First-principles data

PBEsol gives MgRhF₆ (space group P3) a calculated energy gap of 0.00 eV.
r2SCAN+D4 gives C₆N₄ (space group P-43m) a calculated energy gap of 4.12 eV.
PBEsol predicts that Pb₅HgO₆ (space group C2/m) has a calculated energy gap of 0.32 eV.
HSE06 gives BaYCu₂Ge₂ (space group P-3m1) a calculated energy gap of 0.00 eV.
HSEsol gives ferrocene (C₁₀H₁₀Fe) (space group P2₁/c) (at 4 GPa) a calculated energy gap of 4.89 eV.
HSE06 predicts that SrCaMg₂Ag₄ (space group Pmm2) (+2.4% biaxial strain in the (010) plane) has a calculated energy gap of 0.00 eV.
HSE06 gives hexagonal perovskite BaNiO₃ (-1% biaxial strain in the (0001) plane) a calculated energy gap of 3.23 eV.
r2SCAN gives MnFe₂Cd (space group P4/mmm) a calculated energy gap of 0.00 eV.
PBEsol+SOC gives Fe3Co4Ge2 (space group P-3m1) a calculated energy gap of 0.00 eV.
HSE06 gives Hg₂Cd₃Se₃Te₂ (space group Cm) a calculated energy gap of 0.65 eV.
HSE06 predicts that CdIrF6 (space group R-3) (on the lattice of HgIrF6) has a calculated energy gap of 2.12 eV.
PBEsol predicts that SnGe₅SeTe₅ (space group Cm) (+3% uniaxial strain along [001], other dimensions held) has a calculated energy gap of 0.26 eV.
sX-LDA predicts that Ba₂SrAl₂As₄ (space group C2/m) has a calculated energy gap of 0.35 eV.
SOGGA predicts that FeMgSe (space group P-3m1) has a calculated energy gap of 0.00 eV.
r2SCAN predicts that MgHf₄TiNi₆ (space group Imm2) has a calculated energy gap of 0.00 eV.
HSE06 predicts that PdNi₃Ge₂ (space group P4mm) has a calculated energy gap of 0.00 eV.